HSE06 predicts that a defect pair of S incorporated on the As sublattice and the H interstitial in gallium(III) arsenide (GaAs) (charge +1, spin 1/2, about C3v symmetry) (remark: this charge is never the stable one) has a total spin population on the As atoms of 0.19 electrons, a total spin population on the Ga atoms of 0.24 electrons, a total spin population on the H atoms of 0.24 electrons and a total spin population on the S atoms of 0.33 electrons.